DFT results

MoC in P6$_3$mc, #186; DFT-LDA; density: 7.799 g/cm³; mean distance to the nearest neighbour: 2.029 Å; lattice constant a: 3.509 Å; lattice constant c: 8.623 Å; shortest distance from Mo to another atom: 2.026 Å; vs measured: MoC (phase not stated): density = 8.5 g/cm³ (pycnometry)
Cr$_4$AlPbC$_2$ in P-6m2, #187; DFT (PBEsol); density: 8.028 g/cm³; mean distance to the nearest neighbour: 2.171 Å; lattice constant a: 2.965 Å; lattice constant c: 12.66 Å; mean distance from the Pb site to its 12 nearest neighbours: 2.926 Å
CaCdFe$_4$O$_8$ in R3m, #160; DFT (PBE); density: 5.023 g/cm³; mean distance to the nearest neighbour: 1.990 Å; lattice constant a: 6.033 Å; lattice constant c: 15.85 Å; mean distance from the Cd site to its 4 nearest neighbours: 2.157 Å
IrCoNiSi6 in Imm2; DFT-LDA; density: 6.605 g/cm³; mean distance to the nearest neighbour: 2.311 Å; lattice constant a: 3.809 Å; lattice constant b: 5.508 Å; lattice constant c: 11.46 Å; mean distance from the Ir site to its 8 nearest neighbours: 2.436 Å
GeSi$_7$ in R3m, #160; DFT (PBEsol); density: 2.747 g/cm³; mean distance to the nearest neighbour: 2.356 Å; lattice constant a: 3.861 Å; lattice constant c: 37.82 Å; mean distance from the Ge site to its 4 nearest neighbours: 2.383 Å
Pb$_2$SbNbO$_6$ in Amm2, #38; DFT (PBEsol); density: 7.769 g/cm³; mean distance to the nearest neighbour: 2.065 Å; lattice constant a: 8.073 Å; lattice constant b: 6.181 Å; lattice constant c: 6.212 Å; mean distance from the Nb site to its 4 nearest neighbours: 1.887 Å
Mn$_2$HfSnO$_6$ in R3, #146; DFT (PBE); density: 6.894 g/cm³; mean distance to the nearest neighbour: 2.071 Å; lattice constant a: 5.402 Å; lattice constant c: 14.38 Å; mean distance from the Hf site to its 6 nearest neighbours: 2.103 Å
ZrSi$_3$C$_2$Ge$_2$ in Pm, #6; r2SCAN meta-GGA; density: 4.365 g/cm³; mean distance to the nearest neighbour: 2.037 Å; lattice constant a: 5.225 Å; lattice constant b: 3.579 Å; lattice constant c: 7.027 Å; β of the conventional cell: 93.43 °
InPb in C2/m, #12; DFT (PBEsol); density: 9.584 g/cm³; mean distance to the nearest neighbour: 3.294 Å; lattice constant a: 11.45 Å; lattice constant b: 3.572 Å; lattice constant c: 5.661 Å; β of the conventional cell: 105.5 °
CaGa$_2$H$_2$ in P-3m1, #164; r2SCAN meta-GGA; density: 4.220 g/cm³; lattice constant a: 4.267 Å; lattice constant c: 4.530 Å; mean distance from the Ca site to its 6 nearest neighbours: 2.497 Å
W$_2$SeTe$_3$ in P-3m1, #164; rev-vdW-DF2; density: 9.494 g/cm³; mean distance to the nearest neighbour: 2.677 Å; lattice constant a: 3.476 Å; lattice constant c: 27.74 Å
Ge$_2$Ga$_2$Se$_5$ in P-3m1, #164; rev-vdW-DF2; density: 5.665 g/cm³; mean distance to the nearest neighbour: 2.651 Å; lattice constant a: 3.832 Å; lattice constant c: 15.66 Å; mean distance from the Se site to its first shell of neighbours: 2.728 Å
ZrMoCN in R3m; DFT (PBE); density: 7.778 g/cm³; mean distance to the nearest neighbour: 2.217 Å; lattice constant a: 3.187 Å; lattice constant c: 15.52 Å; mean distance from the Mo site to its 6 nearest neighbours: 2.224 Å
C in R-3; DFT (PBEsol); density: 3.610 g/cm³; mean distance to the nearest neighbour: 1.494 Å; lattice constant a: 6.313 Å; lattice constant c: 3.842 Å; mean distance from the C site to its 4 nearest neighbours: 1.578 Å; vs measured: C (lonsdaleite (hexagonal diamond), P63/mmc): density = 3.51 g/cm³ (calculated density)
AlP$_2$N$_3$ in P-6m2, #187; PBE+D3(BJ); density: 3.111 g/cm³; mean distance to the nearest neighbour: 1.805 Å; lattice constant a: 3.115 Å; lattice constant c: 16.64 Å; mean distance from the P site to its 3 nearest neighbours: 1.805 Å
In$_2$GaAlN$_4$ in Fmm2, #42; r2SCAN meta-GGA; density: 6.059 g/cm³; mean distance to the nearest neighbour: 1.979 Å